Compound & Method & Remark & Result \\
\hline
Pb(111) coating on rock salt-structured BaO(001) & r2SCAN+rVV10 with HSE06 band edges & - & Schottky barrier to the conduction band 1.43 eV \\
NiSb2(101) (Pnnm)/Na3OCl(100) (Pm-3m) interface & r2SCAN+rVV10 with HSE06 band edges & this method failed a lab check: a barrier's change between two metals on one substrate & Schottky barrier to the conduction band 0.257 eV; Schottky barrier to the valence band 3.40 eV \\
Fm-3m Ca(110) on Cmce BaSiN2(010) & r2SCAN+rVV10 with HSE06 band edges & this method failed a lab check: a barrier's change between two metals on one substrate & Schottky barrier to the conduction band 1.31 eV; Schottky barrier to the valence band 2.83 eV \\
PrHg(110) (Pm-3m)/InGaZnO4(11-20) (R3m) interface & r2SCAN+rVV10 with HSE06 band edges & this method failed a lab check: a barrier's change between two metals on one substrate; 4f levels left out & Schottky barrier to the conduction band -0.160 eV; Schottky barrier to the valence band 3.15 eV \\